Task: estimate the transition-state theory on optB88-vdW//r2SCAN+rVV10 result for the reaction O-H* + RuCpEt(CO)2 → O-RuEt(CO)2* + CpH (RuCpEt(CO)2 = dicarbonyl(cyclopentadienyl)(ethyl)ruthenium) at a full inhibitor layer of (dimethylamino)trimethylsilane (bound by SiMe3(NMe2) + H* → SiC3H9* + C2H7N; 2.8 per nm²) on amorphous SiO2 with 4.1 OH per nm² (1.45 nm² cell, gas at 10 Pa) (remark: not checked against measurements; a higher saddle may lie on the way; an unconfirmed saddle; one patch of a glass that a learned potential made; the slab has a lower form; with estimated vibrations).
Answer: Arrhenius activation energy of the reaction from the adsorbed state (250 °C) 3.10 eV, log10 of the rate constant of the reaction from the adsorbed state in s⁻¹ (250 °C) -17.9, log10 of the reverse rate constant in s⁻¹ (250 °C) 8.1 and log10 of the reaction probability per collision (250 °C) -28.9

Task: estimate the transition-state theory on r2SCAN+rVV10 result for the reaction BuNH2 → C4H10N* + H* (by C-H scission; BuNH2 = butylamine) on clean (110) facet of Mo (surface cell area 1.12 nm², p = 10 Pa) (remark: this method missed its lab check on sticking probabilities).
Answer: Arrhenius activation energy of the reaction from the adsorbed state (250 °C) 0.46 eV, log10 of the prefactor of the reaction from the adsorbed state in s⁻¹ (250 °C) 12.4, log10 of the rate constant of the reaction from the adsorbed state in s⁻¹ (250 °C) 8.0, log10 of the reverse rate constant in s⁻¹ (250 °C) 3.1 and log10 of the reaction probability per collision (250 °C) 0.0

Task: estimate the transition-state theory on optB88-vdW//r2SCAN+rVV10 result for the reaction O-H* + Mo(NtBu)2(NMe2)2 → O-Mo(NtBu)2(NMe2)* + HNMe2 (Mo(NtBu)2(NMe2)2 = bis(tert-butylimido)bis(dimethylamido)molybdenum) at a full inhibitor layer of bis(dimethylamino)dimethylsilane (bound by SiMe2(NMe2)2 + H* → SiC4H12N* + C2H7N; 1.8 per nm²), less one molecule per cell, on a-Al2O3 with an OH site density of 7.2 sites/nm² (surface cell area 1.11 nm², p = 10 Pa) (remark: not checked against measurements; crowded by its periodic images; from a constrained structure, not a true saddle; one patch of a glass that a learned potential made; the slab has a lower form; the top may be a constrained point on the way into the layer; with estimated vibrations).
Answer: Arrhenius activation energy of the reaction from the adsorbed state (250 °C) 0.86 eV and log10 of the rate constant of the reaction from the adsorbed state in s⁻¹ (250 °C) 3.8

Task: estimate the transition-state theory on r2SCAN+rVV10 result for the reaction MoOF4 → MoF4* + O* at a full inhibitor layer of acetylacetone (enol) (bound by Hacac → C5H7O2* + ½ H2; 2.7 per nm²), less one molecule per cell, on clean (110) facet of W (surface cell area 1.48 nm², p = 10 Pa) (remark: not checked against measurements; with estimated vibrations).
Answer: Arrhenius activation energy of the reaction from the adsorbed state (400 °C) 0.35 eV, log10 of the prefactor of the reaction from the adsorbed state in s⁻¹ (400 °C) 13.2, log10 of the rate constant of the reaction from the adsorbed state in s⁻¹ (400 °C) 10.7, log10 of the reverse rate constant in s⁻¹ (400 °C) 5.3 and log10 of the reaction probability per collision (400 °C) 0.0